Relaxed structures from a DFT study of these cases:
- a 2-atom Pt cluster on θ-TaN(0001), with a full layer of NH in the places of the next N
- a single Pt adatom on θ-TaN(0001), with a full layer of NH in the places of the next N
- a 3-atom Pt cluster on θ-TaN(0001), with a full layer of NH in the places of the next N
- a 4-atom Pt cluster on θ-TaN(0001), with a full layer of NH in the places of the next N
- a 5-atom Pt cluster on θ-TaN(0001), with a full layer of NH in the places of the next N
- a 6-atom Pt cluster on θ-TaN(0001), with a full layer of NH in the places of the next N

They can include metastable forms and reference structures, such as a clean host or a free molecule. Learned potentials proposed many of the starting structures, and made any amorphous part.

A slab (H12N48Pt5Ta48, net moment 1.7 μB), relaxed in PBEsol with the first 36 atoms held:
113
Lattice="10.1499 0 0 -5.0749 8.79 0 0 0 29.4" pbc="T T F"
Ta 0 0 2
Ta 5.075 0 2
Ta 2.537 1.465 2
Ta 7.612 1.465 2
Ta 0 2.93 2
Ta 5.075 2.93 2
Ta -2.538 4.395 2
Ta 2.537 4.395 2
Ta 0 5.86 2
Ta 5.075 5.86 2
Ta -2.538 7.325 2
Ta 2.537 7.325 2
N 3.383 0 3.44
N 8.458 0 3.44
N 0.846 1.465 3.44
N 5.921 1.465 3.44
N -1.692 2.93 3.44
N 3.383 2.93 3.44
N 0.846 4.395 3.44
N 5.921 4.395 3.44
N -1.692 5.86 3.44
N 3.383 5.86 3.44
N -4.229 7.325 3.44
N 0.846 7.325 3.44
Ta 0 0 4.88
Ta 5.075 0 4.88
Ta 2.537 1.465 4.88
Ta 7.612 1.465 4.88
Ta 0 2.93 4.88
Ta 5.075 2.93 4.88
Ta -2.538 4.395 4.88
Ta 2.537 4.395 4.88
Ta 0 5.86 4.88
Ta 5.075 5.86 4.88
Ta -2.538 7.325 4.88
Ta 2.537 7.325 4.88
N 3.384 0.001 6.307
N 8.458 0.001 6.31
N 0.846 1.464 6.309
N 5.921 1.467 6.31
N 3.384 2.93 6.309
N 8.458 2.928 6.309
N 0.847 4.393 6.307
N 5.919 4.395 6.309
N -1.693 5.859 6.306
N 3.383 5.861 6.31
N 0.847 7.326 6.308
N 5.919 7.325 6.309
Ta -0.001 0 7.761
Ta 5.076 0.001 7.756
Ta 2.538 1.466 7.758
Ta 7.612 1.464 7.762
Ta 0 2.928 7.756
Ta 5.075 2.93 7.761
Ta 2.538 4.396 7.758
Ta 7.611 4.394 7.754
Ta 0.001 5.86 7.751
Ta 5.074 5.861 7.759
Ta -2.538 7.326 7.753
Ta 2.538 7.326 7.76
N 3.383 0 9.146
N 0.845 4.395 9.145
N -1.691 5.861 9.141
N -4.226 7.326 9.15
N 0.844 7.322 9.148
N 0.846 1.463 9.156
N 5.921 1.466 9.158
N -1.69 2.93 9.152
N 3.382 2.931 9.158
N 5.921 4.397 9.154
N 3.38 5.861 9.157
N 3.384 8.789 9.164
Ta 2.538 1.467 10.616
Ta 7.609 1.464 10.629
Ta -0.001 2.932 10.616
Ta 5.077 2.932 10.626
Ta 2.531 4.4 10.621
Ta 7.612 4.389 10.599
Ta 0.002 5.856 10.603
Ta 5.078 5.864 10.62
Ta -2.532 7.331 10.609
Ta 2.533 7.324 10.623
Ta -5.069 8.783 10.629
Ta -0.001 8.788 10.613
N 3.382 0.006 11.815
N 8.457 0.001 11.848
N 0.847 1.467 11.839
N 5.916 1.466 11.844
N -1.691 2.934 11.837
N 3.384 2.928 11.843
N 0.842 4.388 11.812
N 5.924 4.402 11.84
N -1.704 5.853 11.793
N 3.387 5.86 11.841
N 0.842 7.331 11.822
N 5.917 7.316 11.831
H 5.877 1.417 12.866
H 0.856 1.488 12.862
H 3.35 2.911 12.866
H -1.646 3.05 12.859
H 0.786 4.426 12.9
H 5.995 4.463 12.862
H -1.718 5.805 12.851
H 3.366 5.851 12.864
H -4.091 7.248 12.888
H 0.7 7.237 12.874
H -1.702 8.756 12.886
H 3.39 8.775 12.87
Pt 0.671 4.485 14.912
Pt -1.731 5.214 14.892
Pt -3.454 6.948 14.934
Pt -0.004 6.893 14.893
Pt -1.701 8.649 14.989

A slab (H12N48Pt5Ta48, net moment 1.5 μB), relaxed in PBEsol with the first 36 atoms held:
113
Lattice="10.1499 0 0 -5.0749 8.79 0 0 0 29.4" pbc="T T F"
Ta 0 0 2
Ta 5.075 0 2
Ta 2.537 1.465 2
Ta 7.612 1.465 2
Ta 0 2.93 2
Ta 5.075 2.93 2
Ta -2.538 4.395 2
Ta 2.537 4.395 2
Ta 0 5.86 2
Ta 5.075 5.86 2
Ta -2.538 7.325 2
Ta 2.537 7.325 2
N 3.383 0 3.44
N 8.458 0 3.44
N 0.846 1.465 3.44
N 5.921 1.465 3.44
N -1.692 2.93 3.44
N 3.383 2.93 3.44
N 0.846 4.395 3.44
N 5.921 4.395 3.44
N -1.692 5.86 3.44
N 3.383 5.86 3.44
N -4.229 7.325 3.44
N 0.846 7.325 3.44
Ta 0 0 4.88
Ta 5.075 0 4.88
Ta 2.537 1.465 4.88
Ta 7.612 1.465 4.88
Ta 0 2.93 4.88
Ta 5.075 2.93 4.88
Ta -2.538 4.395 4.88
Ta 2.537 4.395 4.88
Ta 0 5.86 4.88
Ta 5.075 5.86 4.88
Ta -2.538 7.325 4.88
Ta 2.537 7.325 4.88
N 3.385 -0.001 6.309
N 8.457 0.001 6.311
N 0.846 1.463 6.308
N 5.921 1.465 6.311
N 3.385 2.929 6.308
N 8.456 2.928 6.308
N 0.846 4.395 6.305
N 5.918 4.395 6.31
N -1.694 5.86 6.307
N 3.384 5.862 6.308
N 0.847 7.327 6.308
N 5.919 7.325 6.309
Ta 5.076 0.001 7.762
Ta 10.149 0 7.76
Ta 2.539 1.464 7.757
Ta 7.612 1.465 7.762
Ta -0.001 2.929 7.752
Ta 5.076 2.929 7.761
Ta 2.539 4.396 7.751
Ta 7.609 4.394 7.756
Ta -0.001 5.861 7.75
Ta 5.074 5.861 7.761
Ta -2.539 7.326 7.757
Ta 2.538 7.328 7.76
N 0.848 1.468 9.148
N -1.688 2.932 9.149
N 3.383 2.928 9.147
N 0.843 4.393 9.136
N -1.695 5.859 9.143
N 8.459 0.003 9.16
N 5.92 1.464 9.165
N 5.919 4.395 9.159
N 3.383 5.86 9.153
N -4.23 7.325 9.159
N 0.844 7.323 9.154
N -1.69 8.789 9.157
Ta 0.002 0.004 10.621
Ta 2.542 1.469 10.619
Ta 7.616 1.468 10.63
Ta 0 2.928 10.606
Ta 5.07 2.928 10.627
Ta -2.539 4.396 10.617
Ta 2.541 4.395 10.594
Ta -0.011 5.858 10.596
Ta 5.071 5.86 10.628
Ta -2.536 7.322 10.613
Ta 2.537 7.33 10.627
Ta 0.004 8.784 10.628
N 8.459 0.001 11.847
N 0.845 1.466 11.819
N 5.923 1.466 11.849
N -1.694 2.934 11.83
N 3.378 2.939 11.825
N 0.86 4.398 11.785
N 5.916 4.4 11.843
N -1.689 5.862 11.808
N 3.372 5.854 11.84
N -4.228 7.327 11.843
N 0.849 7.309 11.839
N -1.695 8.784 11.838
H 0.879 4.465 12.839
H 8.472 0.007 12.869
H 5.915 1.471 12.871
H 0.85 1.565 12.89
H -1.539 3.056 12.875
H 3.237 3.064 12.877
H 5.973 4.397 12.866
H 3.281 5.749 12.863
H -1.628 5.878 12.893
H 0.787 7.143 12.862
H -4.191 7.339 12.865
H -1.73 8.775 12.862
Pt 0.933 5.309 14.828
Pt 0.933 1.869 14.95
Pt -0.78 3.615 14.864
Pt 2.673 3.579 14.905
Pt -1.468 6.019 14.922

A slab (H12N48Pt5Ta48, net moment 0.9 μB), relaxed in PBEsol with the first 36 atoms held:
113
Lattice="10.1499 0 0 -5.0749 8.79 0 0 0 29.4" pbc="T T F"
Ta 0 0 2
Ta 5.075 0 2
Ta 2.537 1.465 2
Ta 7.612 1.465 2
Ta 0 2.93 2
Ta 5.075 2.93 2
Ta -2.538 4.395 2
Ta 2.537 4.395 2
Ta 0 5.86 2
Ta 5.075 5.86 2
Ta -2.538 7.325 2
Ta 2.537 7.325 2
N 3.383 0 3.44
N 8.458 0 3.44
N 0.846 1.465 3.44
N 5.921 1.465 3.44
N -1.692 2.93 3.44
N 3.383 2.93 3.44
N 0.846 4.395 3.44
N 5.921 4.395 3.44
N -1.692 5.86 3.44
N 3.383 5.86 3.44
N -4.229 7.325 3.44
N 0.846 7.325 3.44
Ta 0 0 4.88
Ta 5.075 0 4.88
Ta 2.537 1.465 4.88
Ta 7.612 1.465 4.88
Ta 0 2.93 4.88
Ta 5.075 2.93 4.88
Ta -2.538 4.395 4.88
Ta 2.537 4.395 4.88
Ta 0 5.86 4.88
Ta 5.075 5.86 4.88
Ta -2.538 7.325 4.88
Ta 2.537 7.325 4.88
N 3.383 0 6.31
N 8.456 0 6.308
N 0.846 1.466 6.308
N 5.92 1.466 6.31
N -1.692 2.93 6.31
N 3.384 2.93 6.311
N 0.845 4.396 6.311
N 5.921 4.394 6.308
N -1.691 5.86 6.31
N 3.383 5.86 6.307
N -4.228 7.323 6.308
N 0.845 7.325 6.308
Ta 0.001 0.002 7.748
Ta 5.074 0 7.759
Ta 2.538 1.466 7.761
Ta 7.615 1.465 7.757
Ta 0 2.931 7.761
Ta 5.077 2.925 7.758
Ta -2.538 4.394 7.759
Ta 2.534 4.39 7.757
Ta -0.005 5.859 7.758
Ta 5.073 5.856 7.754
Ta -2.539 7.328 7.757
Ta 2.535 7.322 7.754
N 8.462 0.001 9.149
N -4.231 7.329 9.149
N 3.376 0.016 9.172
N 0.853 1.477 9.178
N 5.931 1.455 9.16
N -1.674 2.932 9.172
N 3.38 2.911 9.168
N 0.831 4.383 9.168
N 5.929 4.392 9.157
N -1.706 5.864 9.16
N 3.38 5.855 9.151
N 0.839 7.331 9.157
Ta 5.085 0.007 10.618
Ta 7.62 1.456 10.626
Ta 5.098 2.918 10.616
Ta -2.536 4.407 10.618
Ta 2.534 4.389 10.607
Ta -0.022 5.874 10.616
Ta 5.074 5.861 10.61
Ta -2.55 7.327 10.626
Ta 2.538 7.325 10.609
Ta 5.062 8.767 10.577
Ta 2.556 1.461 10.651
Ta -0.013 2.944 10.651
N 3.431 3.013 11.828
N 0.893 4.478 11.828
N 3.386 5.865 11.832
N 5.906 7.305 11.838
N 3.374 8.767 11.838
N 5.918 1.464 11.855
N 5.921 4.399 11.851
N -1.692 5.858 11.855
N 0.848 7.327 11.851
N 0.815 1.413 12.004
N 8.466 2.856 11.976
N -1.76 8.76 11.976
H 0.318 0.551 12.449
H 7.866 3.409 12.625
H -0.981 8.517 12.625
H 8.448 0.042 12.861
H 5.905 1.488 12.878
H 3.431 3.027 12.859
H 5.855 4.436 12.87
H 0.906 4.486 12.859
H 3.374 5.845 12.853
H -1.664 5.858 12.878
H -4.188 7.338 12.861
H 0.914 7.289 12.87
Pt 2.294 1.075 13.484
Pt -0.216 2.524 13.484
Pt 1.316 2.279 15.538
Pt 3.384 1.012 15.684
Pt -0.815 3.438 15.684

A slab (H12N48Pt5Ta48, net moment 0.8 μB), relaxed in PBEsol with the first 36 atoms held:
113
Lattice="10.1499 0 0 -5.0749 8.79 0 0 0 29.4" pbc="T T F"
Ta 0 0 2
Ta 5.075 0 2
Ta 2.537 1.465 2
Ta 7.612 1.465 2
Ta 0 2.93 2
Ta 5.075 2.93 2
Ta -2.538 4.395 2
Ta 2.537 4.395 2
Ta 0 5.86 2
Ta 5.075 5.86 2
Ta -2.538 7.325 2
Ta 2.537 7.325 2
N 3.383 0 3.44
N 8.458 0 3.44
N 0.846 1.465 3.44
N 5.921 1.465 3.44
N -1.692 2.93 3.44
N 3.383 2.93 3.44
N 0.846 4.395 3.44
N 5.921 4.395 3.44
N -1.692 5.86 3.44
N 3.383 5.86 3.44
N -4.229 7.325 3.44
N 0.846 7.325 3.44
Ta 0 0 4.88
Ta 5.075 0 4.88
Ta 2.537 1.465 4.88
Ta 7.612 1.465 4.88
Ta 0 2.93 4.88
Ta 5.075 2.93 4.88
Ta -2.538 4.395 4.88
Ta 2.537 4.395 4.88
Ta 0 5.86 4.88
Ta 5.075 5.86 4.88
Ta -2.538 7.325 4.88
Ta 2.537 7.325 4.88
N 8.459 0.002 6.309
N 0.845 1.464 6.308
N 5.921 1.465 6.31
N 3.384 2.929 6.31
N 8.457 2.931 6.309
N 0.846 4.395 6.308
N 5.922 4.394 6.31
N -1.693 5.86 6.309
N 3.383 5.86 6.308
N -4.229 7.326 6.309
N 0.845 7.326 6.308
N -1.692 8.789 6.308
Ta 5.073 0.004 7.758
Ta 2.534 1.467 7.753
Ta 7.611 1.467 7.759
Ta 0.001 2.931 7.757
Ta 5.074 2.935 7.759
Ta -2.534 4.396 7.757
Ta 2.538 4.395 7.758
Ta 0.002 5.861 7.757
Ta 5.073 5.859 7.757
Ta -2.538 7.325 7.757
Ta 2.536 7.325 7.756
Ta 5.071 8.788 7.758
N 5.918 4.404 9.145
N 3.377 -0.001 9.151
N 0.834 1.466 9.155
N 5.918 1.479 9.161
N -1.679 2.929 9.156
N 3.378 2.947 9.169
N 0.866 4.391 9.171
N 3.38 5.847 9.17
N -1.684 5.864 9.153
N 0.845 7.325 9.155
N 5.913 7.312 9.159
N 3.378 8.788 9.156
Ta 5.067 0.005 10.617
Ta 2.519 1.454 10.592
Ta 7.618 1.47 10.616
Ta 0.006 2.918 10.616
Ta 5.083 2.945 10.647
Ta -2.515 4.402 10.624
Ta 2.545 4.388 10.643
Ta 5.082 5.841 10.615
Ta 0.006 5.867 10.615
Ta -2.542 7.319 10.615
Ta 2.522 7.335 10.605
Ta 5.064 8.779 10.624
N 8.454 0.012 11.843
N 5.944 1.43 11.843
N 0.85 1.453 11.841
N 3.387 2.837 11.823
N 6.012 4.384 11.841
N -1.69 5.875 11.841
N 0.831 7.351 11.828
N -1.7 8.784 11.836
N -1.682 2.928 11.855
N 3.309 5.935 11.947
N 5.916 7.328 11.851
N 0.845 4.48 11.966
H 0.223 3.927 12.598
H 4.012 6.286 12.633
H 0.894 7.251 12.845
H 3.376 0.042 12.86
H 0.917 1.473 12.862
H 5.909 1.475 12.867
H 3.335 2.65 12.862
H 8.361 2.902 12.873
H -1.7 5.862 12.863
H -4.166 7.296 12.872
H 3.34 8.788 12.863
Pt 2.275 4.867 13.459
Pt 5.233 4.107 13.595
H 6.554 4.303 14.362
Pt 3.733 2.611 15.05
Pt 3.804 5.119 15.43
Pt 1.555 3.744 15.584

A slab (H12N48Pt5Ta48), relaxed in PBEsol with the first 36 atoms held:
113
Lattice="10.1499 0 0 -5.0749 8.79 0 0 0 29.4" pbc="T T F"
Ta 0 0 2
Ta 5.075 0 2
Ta 2.537 1.465 2
Ta 7.612 1.465 2
Ta 0 2.93 2
Ta 5.075 2.93 2
Ta -2.538 4.395 2
Ta 2.537 4.395 2
Ta 0 5.86 2
Ta 5.075 5.86 2
Ta -2.538 7.325 2
Ta 2.537 7.325 2
N 3.383 0 3.44
N 8.458 0 3.44
N 0.846 1.465 3.44
N 5.921 1.465 3.44
N -1.692 2.93 3.44
N 3.383 2.93 3.44
N 0.846 4.395 3.44
N 5.921 4.395 3.44
N -1.692 5.86 3.44
N 3.383 5.86 3.44
N -4.229 7.325 3.44
N 0.846 7.325 3.44
Ta 0 0 4.88
Ta 5.075 0 4.88
Ta 2.537 1.465 4.88
Ta 7.612 1.465 4.88
Ta 0 2.93 4.88
Ta 5.075 2.93 4.88
Ta -2.538 4.395 4.88
Ta 2.537 4.395 4.88
Ta 0 5.86 4.88
Ta 5.075 5.86 4.88
Ta -2.538 7.325 4.88
Ta 2.537 7.325 4.88
N 8.458 0 6.31
N 0.846 1.463 6.307
N 5.92 1.464 6.309
N 3.385 2.929 6.307
N 8.456 2.931 6.308
N 0.845 4.397 6.305
N 5.921 4.395 6.309
N -1.692 5.861 6.31
N 3.384 5.863 6.308
N -4.229 7.326 6.309
N 0.846 7.325 6.311
N -1.691 8.788 6.311
Ta -0.002 2.93 7.75
Ta 2.54 4.397 7.749
Ta 5.077 0 7.763
Ta 2.54 1.462 7.756
Ta 7.611 1.465 7.757
Ta 5.077 2.928 7.754
Ta -2.538 4.396 7.76
Ta 0 5.862 7.755
Ta 5.075 5.862 7.759
Ta -2.537 7.325 7.763
Ta 2.537 7.328 7.761
Ta 5.074 8.789 7.758
N 5.924 1.454 9.139
N 3.382 2.932 9.148
N 0.849 4.391 9.144
N 8.451 0.006 9.155
N 0.846 1.467 9.154
N -1.692 2.93 9.159
N 5.921 4.4 9.158
N -1.696 5.855 9.162
N 3.379 5.863 9.158
N 0.85 7.336 9.155
N 5.918 7.324 9.162
N -1.679 8.788 9.172
Ta -0.002 0.005 10.63
Ta 2.539 1.474 10.606
Ta 7.624 1.465 10.63
Ta 0.009 2.923 10.591
Ta 5.063 2.948 10.617
Ta -2.538 4.395 10.627
Ta 2.529 4.394 10.584
Ta -0.003 5.84 10.616
Ta 5.071 5.868 10.622
Ta -2.532 7.314 10.623
Ta 2.532 7.333 10.652
Ta 0.012 8.774 10.685
N 3.313 0.017 11.85
N 8.506 -0.001 11.843
N 0.858 1.484 11.837
N 5.902 1.541 11.766
N 3.361 2.938 11.834
N 0.852 4.372 11.831
N 5.905 4.412 11.838
N -1.697 5.857 11.846
N -4.208 7.332 11.84
N -1.706 2.969 11.922
N 3.416 5.849 11.895
N 0.818 7.224 11.852
H -0.916 3.052 12.617
H 3.025 5.187 12.631
H 3.307 0.005 12.876
H 0.852 1.444 12.859
H 3.392 2.892 12.857
H 5.866 4.379 12.862
H 0.859 4.481 12.853
H -1.629 5.877 12.867
H 5.86 7.349 12.865
Pt 5.705 0.855 13.519
Pt 8.387 0.101 13.773
Pt 1.28 7.183 13.765
Pt 7.601 2.527 13.924
Pt 3.72 6.404 14.093
H 0.202 6.129 14.21
H 7.146 2.35 15.407
H 3.937 6.756 15.592

A slab (H12N48Pt5Ta48), relaxed in PBEsol with the first 36 atoms held:
113
Lattice="10.1499 0 0 -5.0749 8.79 0 0 0 29.4" pbc="T T F"
Ta 0 0 2
Ta 5.075 0 2
Ta 2.537 1.465 2
Ta 7.612 1.465 2
Ta 0 2.93 2
Ta 5.075 2.93 2
Ta -2.538 4.395 2
Ta 2.537 4.395 2
Ta 0 5.86 2
Ta 5.075 5.86 2
Ta -2.538 7.325 2
Ta 2.537 7.325 2
N 3.383 0 3.44
N 8.458 0 3.44
N 0.846 1.465 3.44
N 5.921 1.465 3.44
N -1.692 2.93 3.44
N 3.383 2.93 3.44
N 0.846 4.395 3.44
N 5.921 4.395 3.44
N -1.692 5.86 3.44
N 3.383 5.86 3.44
N -4.229 7.325 3.44
N 0.846 7.325 3.44
Ta 0 0 4.88
Ta 5.075 0 4.88
Ta 2.537 1.465 4.88
Ta 7.612 1.465 4.88
Ta 0 2.93 4.88
Ta 5.075 2.93 4.88
Ta -2.538 4.395 4.88
Ta 2.537 4.395 4.88
Ta 0 5.86 4.88
Ta 5.075 5.86 4.88
Ta -2.538 7.325 4.88
Ta 2.537 7.325 4.88
N 3.384 -0.001 6.309
N 8.458 0.002 6.308
N 0.848 1.466 6.307
N 5.921 1.466 6.313
N -1.692 2.929 6.31
N 3.384 2.93 6.311
N 0.846 4.394 6.307
N 5.92 4.394 6.312
N -1.694 5.858 6.306
N 3.383 5.86 6.309
N -4.229 7.324 6.307
N 0.844 7.326 6.309
Ta 0.001 0.001 7.75
Ta 5.077 0 7.761
Ta 2.543 1.464 7.757
Ta 7.612 1.464 7.761
Ta 0.001 2.926 7.755
Ta 5.077 2.928 7.766
Ta 2.539 4.395 7.757
Ta 7.61 4.389 7.759
Ta -0.002 5.858 7.75
Ta 5.074 5.86 7.759
Ta -2.536 7.322 7.754
Ta 2.534 7.331 7.755
N 8.449 0.002 9.141
N 0.857 1.465 9.148
N 0.85 4.388 9.147
N -1.7 5.851 9.146
N 0.847 7.333 9.14
N 5.923 7.32 9.148
N 5.925 1.462 9.156
N 3.394 2.938 9.162
N 8.456 2.915 9.167
N 5.911 4.39 9.165
N 3.372 5.881 9.161
N -1.679 8.783 9.161
Ta 0.031 0.005 10.598
Ta 2.552 1.461 10.607
Ta 0.008 2.918 10.612
Ta 2.526 4.417 10.611
Ta 7.607 4.385 10.613
Ta -0.017 5.833 10.597
Ta 5.061 5.88 10.616
Ta -2.53 7.313 10.61
Ta 2.514 7.353 10.623
Ta 7.609 1.456 10.672
Ta 5.063 2.96 10.671
Ta 0.012 8.782 10.661
N 0.87 1.475 11.832
N 5.862 1.498 11.801
N 3.299 2.947 11.826
N -1.65 2.985 11.849
N 0.838 4.387 11.83
N 5.946 4.471 11.843
N -1.703 5.848 11.826
N 3.38 5.861 11.837
N 0.782 7.207 11.816
N -4.216 7.323 11.831
N -1.751 8.784 11.842
N 3.512 8.767 11.787
H 3.316 2.937 12.848
H 0.827 4.476 12.848
H -1.612 5.91 12.846
H 3.354 0 12.866
H 0.852 1.453 12.853
H -1.671 3.01 12.872
H 5.941 4.451 12.867
H 3.303 5.979 12.859
H 5.896 7.351 12.851
Pt 7.994 0.361 13.562
Pt 5.755 1.893 13.697
Pt 0.795 7.741 13.691
H -0.44 6.848 14.083
H 4.499 2.686 14.199
Pt 2.721 7.214 15.288
H 5.94 2.141 15.553
Pt 6.589 0.585 15.703

A slab (H12N48Pt5Ta48, net moment 0.3 μB), relaxed in r2SCAN+rVV10 with the first 36 atoms held:
113
Lattice="10.1499 0 0 -5.0749 8.79 0 0 0 29.4" pbc="T T F"
Ta 0 0 2
Ta 5.075 0 2
Ta 2.537 1.465 2
Ta 7.612 1.465 2
Ta 0 2.93 2
Ta 5.075 2.93 2
Ta -2.538 4.395 2
Ta 2.537 4.395 2
Ta 0 5.86 2
Ta 5.075 5.86 2
Ta -2.538 7.325 2
Ta 2.537 7.325 2
N 3.383 0 3.44
N 8.458 0 3.44
N 0.846 1.465 3.44
N 5.921 1.465 3.44
N -1.692 2.93 3.44
N 3.383 2.93 3.44
N 0.846 4.395 3.44
N 5.921 4.395 3.44
N -1.692 5.86 3.44
N 3.383 5.86 3.44
N -4.229 7.325 3.44
N 0.846 7.325 3.44
Ta 0 0 4.88
Ta 5.075 0 4.88
Ta 2.537 1.465 4.88
Ta 7.612 1.465 4.88
Ta 0 2.93 4.88
Ta 5.075 2.93 4.88
Ta -2.538 4.395 4.88
Ta 2.537 4.395 4.88
Ta 0 5.86 4.88
Ta 5.075 5.86 4.88
Ta -2.538 7.325 4.88
Ta 2.537 7.325 4.88
N 3.383 0 6.316
N 8.458 0.001 6.316
N 0.846 1.465 6.316
N 5.921 1.466 6.316
N 3.383 2.929 6.316
N 8.457 2.929 6.316
N 0.845 4.394 6.314
N 5.92 4.395 6.316
N -1.692 5.859 6.316
N 3.383 5.861 6.315
N -4.23 7.325 6.315
N 0.846 7.326 6.315
Ta 5.077 0.001 7.772
Ta 2.539 1.463 7.768
Ta 7.611 1.464 7.772
Ta -0.001 2.928 7.766
Ta 5.075 2.93 7.771
Ta 2.539 4.397 7.764
Ta 7.609 4.395 7.768
Ta 0 5.862 7.764
Ta 5.074 5.862 7.772
Ta -2.538 7.325 7.768
Ta 2.538 7.327 7.77
Ta 5.074 8.788 7.77
N 8.459 0.004 9.175
N 0.841 1.468 9.168
N 5.916 1.463 9.181
N -1.685 2.927 9.17
N 3.388 2.93 9.163
N 0.844 4.391 9.164
N 5.916 4.399 9.177
N -1.695 5.864 9.157
N 3.386 5.86 9.172
N 0.842 7.327 9.172
N 5.921 7.321 9.178
N -1.686 8.787 9.175
Ta 2.56 1.455 10.641
Ta 7.617 1.452 10.648
Ta -0.012 2.905 10.641
Ta 5.046 2.933 10.65
Ta 2.556 4.402 10.625
Ta 7.592 4.411 10.642
Ta -0.005 5.877 10.627
Ta -2.522 7.299 10.643
Ta 2.548 7.349 10.648
Ta 5.061 8.787 10.641
Ta 5.083 -0.001 10.651
Ta 5.07 5.866 10.651
N 0.868 1.466 11.842
N 3.343 2.932 11.844
N 0.843 4.385 11.818
N -1.669 5.827 11.836
N 8.465 0.01 11.871
N 5.923 1.486 11.874
N -1.7 2.951 11.852
N 5.922 4.383 11.869
N 3.357 5.859 11.864
N -4.212 7.34 11.87
N 0.855 7.298 11.863
N -1.706 8.78 11.866
H 3.3 0.025 12.878
H 8.484 0.026 12.883
H 0.889 1.533 12.882
H 5.926 1.517 12.887
H -1.589 3.046 12.874
H 3.227 2.998 12.883
H 0.855 4.426 12.853
H 6.01 4.359 12.88
H -1.601 5.797 12.899
H 3.261 5.762 12.874
H 0.795 7.153 12.872
H -4.169 7.379 12.883
Pt 2.787 3.386 15.022
Pt -0.659 3.481 15.028
Pt 1.054 5.156 14.96
Pt -1.385 5.852 14.97
Pt 1.034 1.708 15.103

A slab (H12N48Pt5Ta48, net moment 1.5 μB), relaxed in RPBE with the first 36 atoms held:
113
Lattice="10.1499 0 0 -5.0749 8.79 0 0 0 29.4" pbc="T T F"
Ta 0 0 2
Ta 5.075 0 2
Ta 2.537 1.465 2
Ta 7.612 1.465 2
Ta 0 2.93 2
Ta 5.075 2.93 2
Ta -2.538 4.395 2
Ta 2.537 4.395 2
Ta 0 5.86 2
Ta 5.075 5.86 2
Ta -2.538 7.325 2
Ta 2.537 7.325 2
N 3.383 0 3.44
N 8.458 0 3.44
N 0.846 1.465 3.44
N 5.921 1.465 3.44
N -1.692 2.93 3.44
N 3.383 2.93 3.44
N 0.846 4.395 3.44
N 5.921 4.395 3.44
N -1.692 5.86 3.44
N 3.383 5.86 3.44
N -4.229 7.325 3.44
N 0.846 7.325 3.44
Ta 0 0 4.88
Ta 5.075 0 4.88
Ta 2.537 1.465 4.88
Ta 7.612 1.465 4.88
Ta 0 2.93 4.88
Ta 5.075 2.93 4.88
Ta -2.538 4.395 4.88
Ta 2.537 4.395 4.88
Ta 0 5.86 4.88
Ta 5.075 5.86 4.88
Ta -2.538 7.325 4.88
Ta 2.537 7.325 4.88
N 3.384 -0.001 6.336
N 8.458 0 6.336
N 0.846 1.464 6.335
N 5.92 1.465 6.336
N 3.384 2.93 6.336
N 8.457 2.929 6.335
N 0.846 4.395 6.334
N 5.92 4.395 6.336
N -1.692 5.86 6.335
N 3.383 5.861 6.336
N -4.229 7.324 6.336
N 0.846 7.326 6.336
Ta 5.075 0 7.816
Ta 2.538 1.464 7.813
Ta 7.612 1.465 7.815
Ta 0 2.929 7.811
Ta 5.075 2.93 7.815
Ta 2.538 4.396 7.813
Ta 7.611 4.395 7.813
Ta 0 5.861 7.812
Ta 5.075 5.86 7.816
Ta -2.538 7.324 7.815
Ta 2.538 7.326 7.815
Ta 5.074 8.789 7.814
N 8.458 0.001 9.239
N 0.846 1.465 9.236
N 5.919 1.466 9.241
N -1.69 2.931 9.236
N 3.381 2.929 9.237
N 0.845 4.394 9.234
N 5.92 4.395 9.24
N -1.691 5.857 9.237
N 3.383 5.861 9.24
N -4.227 7.324 9.24
N 0.846 7.325 9.239
N -1.692 8.789 9.24
Ta 5.077 0 10.73
Ta 2.539 1.464 10.723
Ta 7.612 1.466 10.729
Ta 0.002 2.927 10.72
Ta 5.069 2.93 10.732
Ta 2.538 4.394 10.722
Ta 7.611 4.395 10.725
Ta -0.001 5.86 10.72
Ta 5.074 5.861 10.731
Ta -2.534 7.319 10.73
Ta 2.539 7.33 10.732
Ta -5.075 8.789 10.724
N 8.46 0.004 11.979
N 0.845 1.462 11.965
N 5.92 1.468 11.982
N 3.378 2.932 11.973
N 8.457 2.93 11.968
N 0.846 4.396 11.959
N 5.92 4.395 11.978
N -1.687 5.855 11.97
N 3.379 5.861 11.978
N -4.228 7.328 11.979
N 0.846 7.322 11.976
N -1.694 8.789 11.976
H 3.352 0.017 12.994
H 8.483 0.024 12.998
H 0.846 1.478 12.995
H 5.918 1.477 13
H 3.307 2.931 12.999
H -1.623 2.97 12.994
H 0.835 4.4 12.988
H 5.958 4.391 12.996
H -1.644 5.799 13.006
H 3.352 5.826 12.996
H 0.815 7.269 12.994
H -4.212 7.353 12.997
Pt -0.812 3.082 15.517
Pt 0.95 4.752 15.537
Pt -1.46 5.533 15.492
Pt 0.895 1.269 15.638
Pt 2.687 2.971 15.662
